First-principles data

According to PET-MAD, the (100) surface of TbNi4In [F-43m] has a CO dissociation TS energy from a machine-learning potential on structures it optimized of -0.20 eV, a machine learning force field (MLFF) energy of nondissociative CO adsorption at MLFF-relaxed geometries of -2.21 eV and a co-adsorption energy of neighbouring CO fragments from a machine-learning interatomic potential at its own optimised geometries of -1.42 eV.